## Hg2Zn2OF6 (Fd-3m)
r²SCAN with spin–orbit coupling results
spin-splitting energy ΔE (VB): 0.00 meV
valence-band spin-splitting coefficient α: 0.00 eV Å
spin splitting Δ<sub>CB</sub>: 0.00 meV
SOC-induced spin-splitting parameter α (conduction band): 0.00 eV Å

## GeO2 (I-42d)
r²SCAN results
bulk modulus K: 28 GPa
experimental value: GeO2 (rutile structure, P42/mnm): bulk modulus 257.6 GPa (298 K, adiabatic)